DFT results

crystal	space group	theory	result
HfNiB4	Pbam	r²SCAN	size of the Ni NMR quadrupolar coupling C_Q 11.9 MHz; highest Ni NQR frequency 6.10 MHz
Sr2NAt	R-3m	r²SCAN+rVV10	size of the N NMR quadrupolar coupling C_Q 0.475 MHz; highest N NQR frequency 0.356 MHz; principal EFG component V_zz at the At site 45.2 ×10²¹ V/m²; quadrupole asymmetry parameter for astatine 0.00
double perovskite La2MnTiO6	-	r²SCAN+U	size of the Mn NMR quadrupolar coupling C_Q 3.40 MHz; highest Mn NQR frequency 0.922 MHz; principal EFG component V_zz at the Ti site -0.80 ×10²¹ V/m²; quadrupole asymmetry parameter for titanium 0.85; size of the Ti NMR quadrupolar coupling C_Q 4.78 MHz; highest Ti NQR frequency 0.946 MHz
MgHfNi2	P4/mmm	r²SCAN	size of the Hf NMR quadrupolar coupling C_Q 286 MHz; highest Hf NQR frequency 61.3 MHz; principal EFG component V_zz at the Ni site -1.60 ×10²¹ V/m²; quadrupole asymmetry parameter for nickel 0.00; size of the Ni NMR quadrupolar coupling C_Q 6.25 MHz; highest Ni NQR frequency 3.12 MHz
Au5ZnAl2	C2/c	r²SCAN	size of the Al NMR quadrupolar coupling C_Q 4.33 MHz; highest Al NQR frequency 1.15 MHz
CsIO3 (cesium iodate)	R3m	r²SCAN	size of the I NMR quadrupolar coupling C_Q 873 MHz; highest I NQR frequency 262 MHz; principal EFG component V_zz at the O site 14.3 ×10²¹ V/m²; quadrupole asymmetry parameter for oxygen 0.08; size of the O NMR quadrupolar coupling C_Q 8.83 MHz; highest O NQR frequency 2.65 MHz
Mn2GaCr3O8	R-3m	r²SCAN+U	size of the Ga NMR quadrupolar coupling C_Q 11.1 MHz; highest Ga NQR frequency 5.54 MHz; principal EFG component V_zz at the Cr site -2.06 ×10²¹ V/m²; quadrupole asymmetry parameter for chromium 0.02; size of the Cr NMR quadrupolar coupling C_Q 7.48 MHz; highest Cr NQR frequency 3.74 MHz
Ga4Bi3As	P-43m	r²SCAN+rVV10	size of the Bi NMR quadrupolar coupling C_Q 55.6 MHz; highest Bi NQR frequency 9.26 MHz; principal EFG component V_zz at the As site 0.00 ×10²¹ V/m²
BaCuO2 (barium cuprate)	P6_3/mmc	r²SCAN+U	size of the Cu NMR quadrupolar coupling C_Q 104 MHz; highest Cu NQR frequency 52.3 MHz; principal EFG component V_zz at the O site -7.04 ×10²¹ V/m²; quadrupole asymmetry parameter for oxygen 0.64; size of the O NMR quadrupolar coupling C_Q 4.36 MHz; highest O NQR frequency 1.22 MHz
InVF6	Fm-3m	r²SCAN+U	size of the V NMR quadrupolar coupling C_Q 10.3 MHz; highest V NQR frequency 2.20 MHz; principal EFG component V_zz at the F site 12.9 ×10²¹ V/m²; quadrupole asymmetry parameter for fluorine 0.15
MgMnPt2	I4/mmm	r²SCAN	size of the Mn NMR quadrupolar coupling C_Q 16.6 MHz; highest Mn NQR frequency 4.97 MHz
Ba2SrTc2N6	C2/m	r²SCAN	size of the Sr NMR quadrupolar coupling C_Q 50.4 MHz; highest Sr NQR frequency 8.39 MHz; principal EFG component V_zz at the Tc site 17.5 ×10²¹ V/m²; quadrupole asymmetry parameter for technetium 0.40; size of the Tc NMR quadrupolar coupling C_Q 54.5 MHz; highest Tc NQR frequency 8.97 MHz
TiGeSe6	C2/m	r²SCAN+rVV10	size of the Ge NMR quadrupolar coupling C_Q 60.2 MHz; highest Ge NQR frequency 9.97 MHz
RbK2MnBr6	P2_1/c	r²SCAN+U+rVV10	size of the K NMR quadrupolar coupling C_Q 1.46 MHz; highest K NQR frequency 0.819 MHz; principal EFG component V_zz at the Mn site -2.89 ×10²¹ V/m²; quadrupole asymmetry parameter for manganese 0.38; size of the Mn NMR quadrupolar coupling C_Q 23.0 MHz; highest Mn NQR frequency 6.73 MHz
Ti2CrGe6	C222	r²SCAN	size of the Cr NMR quadrupolar coupling C_Q 2.00 MHz; highest Cr NQR frequency 1.03 MHz
TlFeOsO6	P312	r²SCAN+U	size of the O NMR quadrupolar coupling C_Q 3.59 MHz; highest O NQR frequency 1.01 MHz
LaScSe2	R3m	r²SCAN	size of the Sc NMR quadrupolar coupling C_Q 3.83 MHz; highest Sc NQR frequency 0.821 MHz
La4Ru2Pd	Fdd2	r²SCAN	size of the Pd NMR quadrupolar coupling C_Q 104 MHz; highest Pd NQR frequency 28.8 MHz
MnIBr4	C2/c	r²SCAN+U+rVV10	size of the I NMR quadrupolar coupling C_Q 2392 MHz; highest I NQR frequency 717 MHz
V2MoCr8	C2/m	r²SCAN	size of the Mo NMR quadrupolar coupling C_Q 0.303 MHz; highest Mo NQR frequency 0.088 MHz
Zr3BrCl7	P3m1	r²SCAN+rVV10	size of the Br NMR quadrupolar coupling C_Q 49.8 MHz; highest Br NQR frequency 24.9 MHz
CaTiSn(PO4)3	R3c	r²SCAN+U	size of the Ti NMR quadrupolar coupling C_Q 56.3 MHz; highest Ti NQR frequency 12.1 MHz; principal EFG component V_zz at the Sn site 0.132 ×10²¹ V/m²; quadrupole asymmetry parameter for tin 0.00; principal EFG component V_zz at the P site -1.78 ×10²¹ V/m²; quadrupole asymmetry parameter for phosphorus 0.78
SrZrP2	R3m	r²SCAN	size of the Zr NMR quadrupolar coupling C_Q 10.5 MHz; highest Zr NQR frequency 3.16 MHz
Pd3GaAs	Pmc2_1	r²SCAN	size of the As NMR quadrupolar coupling C_Q 70.8 MHz; highest As NQR frequency 39.8 MHz
CaNi2P4	Fddd	r²SCAN	size of the Ni NMR quadrupolar coupling C_Q 7.55 MHz; highest Ni NQR frequency 3.94 MHz; principal EFG component V_zz at the P site 6.83 ×10²¹ V/m²; quadrupole asymmetry parameter for phosphorus 0.81
ScNi2Si2	I4/mmm	r²SCAN	size of the Ni NMR quadrupolar coupling C_Q 1.58 MHz; highest Ni NQR frequency 0.791 MHz; principal EFG component V_zz at the Si site 0.98 ×10²¹ V/m²; quadrupole asymmetry parameter for silicon 0.00
Zr4CuZn	P4/mcc	r²SCAN	size of the Cu NMR quadrupolar coupling C_Q 8.34 MHz; highest Cu NQR frequency 4.17 MHz; principal EFG component V_zz at the Zn site 4.52 ×10²¹ V/m²; quadrupole asymmetry parameter for zinc 0.00; size of the Zn NMR quadrupolar coupling C_Q 13.3 MHz; highest Zn NQR frequency 4.00 MHz
EuGdSe2	R-3m	r²SCAN+rVV10	size of the Gd NMR quadrupolar coupling C_Q 9.47 MHz; highest Gd NQR frequency 4.73 MHz; principal EFG component V_zz at the Se site -0.08 ×10²¹ V/m²; quadrupole asymmetry parameter for selenium 0.00
Mg2Co3Sb	R-3m	r²SCAN	size of the Co NMR quadrupolar coupling C_Q 29.7 MHz; highest Co NQR frequency 6.13 MHz; principal EFG component V_zz at the Sb site -9.78 ×10²¹ V/m²; quadrupole asymmetry parameter for antimony 0.00; size of the Sb NMR quadrupolar coupling C_Q 128 MHz; highest Sb NQR frequency 38.5 MHz
Na2Ti(PO4)2	P-3	r²SCAN	size of the Ti NMR quadrupolar coupling C_Q 2.31 MHz; highest Ti NQR frequency 0.496 MHz; principal EFG component V_zz at the P site -2.90 ×10²¹ V/m²; quadrupole asymmetry parameter for phosphorus 0.00
CaLaNiSi	R3m	r²SCAN+rVV10	size of the La NMR quadrupolar coupling C_Q 31.9 MHz; highest La NQR frequency 6.84 MHz; principal EFG component V_zz at the Ni site 4.85 ×10²¹ V/m²; quadrupole asymmetry parameter for nickel 0.00; size of the Ni NMR quadrupolar coupling C_Q 19.0 MHz; highest Ni NQR frequency 9.50 MHz
Ca2Cu2HfS5	C2/m	r²SCAN	size of the Cu NMR quadrupolar coupling C_Q 11.6 MHz; highest Cu NQR frequency 5.97 MHz; principal EFG component V_zz at the Hf site -17.0 ×10²¹ V/m²; quadrupole asymmetry parameter for hafnium 0.28; size of the Hf NMR quadrupolar coupling C_Q 1388 MHz; highest Hf NQR frequency 295 MHz